Calculated properties

Formula & Symmetry & Case & Theory & Remark & Substitution energy [eV] \\
\hline
magnesium phosphide (Mg$_3$P$_2$) & Ia$\bar{3}$ & arsenic at the phosphorus position (As$_{P}$) (site 1 of 2), 1 in 16 & DFT (PBE) & doubtful: it includes the strain energy of another functional's geometry & 0.19 \\
Zr$_2$InC MAX phase & P6$_3$/mmc & tin at the indium position (Sn$_{In}$), 1 in 8 & DFT (PBEsol) & - & -0.64 \\
W$_3$GeSi$_5$ & Imm2 & gallium at the silicon position (Ga$_{Si}$) (next to 5 Si and 5 W), 1 in 15 & DFT (PBE) & - & 0.54 \\
cubic Laves phase ZrMo$_2$ & - & tungsten at the molybdenum position (W$_{Mo}$), 1 in 16 & SevenNet-0 (machine-learned potential) & - & -0.02 \\
ordered Sn$_{0.5}$Ge$_{0.3}$Si$_{0.2}$ & Cm & antimony at the tin position (Sb$_{Sn}$) (next to 4 Sn), 1 in 15 & DFT-LDA & - & 0.38 \\
MgHg$_2$Zn$_3$S$_6$ & Cm & cadmium at the zinc position (Cd$_{Zn}$) (site 3 of 3), 1 in 6 & DFT (PBE) & - & 0.39 \\
4H-tin disulfide & P6$_3$mc & bromine at the sulfur position (Br$_{S}$) (site 1 of 2), 1 in 16 & MACE-MPA-0+D3(BJ) (machine-learned potential) & - & -0.16 \\
ScInSiGeO7 & P1 & N substituting for O (site 2 of 7), 1 in 21 & SevenNet-0 (machine-learned potential) & - & 4.83 \\
R8 silicon & - & substitutional arsenic atom (As$_{Si}$) (site 2 of 2), 1 in 32 & DFT (PBE) & doubtful & 0.49 \\
PdNiZn$_2$ & Pmmm & gold at the palladium position (Au$_{Pd}$), 1 in 8 & PET-OMat-S (machine-learned potential) & - & 0.69 \\
WHfSe$_2$Te$_2$ & P$\bar{6}$m2 & antimony at the tellurium position (Sb$_{Te}$), 1 in 8 & PBE+D3(BJ) & - & 0.42 \\
half-Heusler NiZnSb & - & gold at the nickel position (Au$_{Ni}$), 1 in 8 & DFT (PBE) & doubtful: it includes the strain energy of another functional's geometry & 0.51 \\
Heusler TiAlRu$_2$ & Fm$\bar{3}$m & manganese at the ruthenium position (Mn$_{Ru}$), 1 in 16 & MACE-MPA-0 (machine-learned potential) & - & 0.70 \\
HfSiS & P4/nmm & lead at the hafnium position (Pb$_{Hf}$), under -1% of biaxial strain in the (001) plane, 1 in 8 & DFT-LDA & - & 5.21 \\
Cu$_4$SnP$_{10}$ & R3m & oxygen at the phosphorus position (O$_{P}$) (site 1 of 4), 1 in 20 & DFT (PBEsol) & - & -0.42 \\
ordered Si$_{0.5}$Ge$_{0.5}$ & P3m1 & indium at the silicon position (In$_{Si}$), 1 in 18 & PET-OMat-S (machine-learned potential) & - & 0.76 \\
ordered Hf$_{0.8}$Ti$_{0.2}$C & C2/m & scandium at the hafnium position (Sc$_{Hf}$) (site 2 of 2), 1 in 12 & DFT (r2SCAN) & doubtful & 1.08 \\
Mg$_2$CdZnS$_4$ & R3m & chlorine at the sulfur position (Cl$_{S}$) (next to 3 Mg and 1 Zn), 1 in 16 & DFT (PBEsol) & doubtful & 1.13 \\
tetragonal lead titanate & P4mm & bismuth at the lead position (Bi$_{Pb}$), 1 in 6 & DFT (PBE) & doubtful: it includes the strain energy of another functional's geometry & 1.62 \\
In$_2$Ga$_2$AlSb$_5$ & Cm & mercury at the indium position (Hg$_{In}$) (site 2 of 2), 1 in 6 & r2SCAN+D3(BJ) & doubtful: it includes the strain energy of another functional's geometry & 0.92 \\
hexagonal niobium diboride & - & molybdenum at the niobium position (Mo$_{Nb}$), 1 in 8 & DFT (r2SCAN) & - & 1.41 \\
In3GaO6 & R3 & Hg substituting for Ga, 1 in 4 & SevenNet-0 (machine-learned potential) & - & 4.62 \\
iron thiogallate (FeGa$_2$S$_4$) & - & antimony at the iron position (Sb$_{Fe}$) in a sheet, 1 in 4 & PET-OMat-S (machine-learned potential) & - & 0.63 \\
Hf$_3$CN$_2$ & P$\bar{3}$m1 & silicon at the carbon position (Si$_{C}$), 1 in 4 & DFT-LDA & - & 4.27 \\
HgCdZn$_2$S$_4$ & P3m1 & gallium at the zinc position (Ga$_{Zn}$) (site 2 of 2), 1 in 8 & DFT (PBEsol) & - & 1.07 \\
ordered Ge$_{0.25}$Si$_{0.75}$ & P3m1 & arsenic at the silicon position (As$_{Si}$) (site 5 of 9), 1 in 27 & MACE-MPA-0 (machine-learned potential) & - & 0.14 \\
ZrTiO4 & C2/m & Nb substituting for Ti, 1 in 6 & DFT (r2SCAN) & - & 2.02 \\
D022 NbAl3 & I4/mmm & Hf substituting for Nb, 1 in 9 & DFT (PBE) & doubtful: it includes the strain energy of another functional's geometry & 0.29 \\
NiAs-type zirconium monotelluride & - & hafnium at the zirconium position (Hf$_{Zr}$), 1 in 18 & PET-OMat-S (machine-learned potential) & - & 0.54 \\
HfSnS$_2$Se$_2$ & P3m1 & nitrogen at the sulfur position (N$_{S}$) (next to 3 Hf), 1 in 8 & SevenNet-0+D3(BJ) (machine-learned potential) & - & 1.21 \\
zinc-blende tin carbide & - & bismuth at the tin position (Bi$_{Sn}$), 1 in 16 & MACE-MPA-0+D3(BJ) (machine-learned potential) & - & 1.69 \\
gallium-I & - & substitutional silicon atom (Si$_{Ga}$), 1 in 32 & MACE-MPA-0 (machine-learned potential) & - & 0.51 \\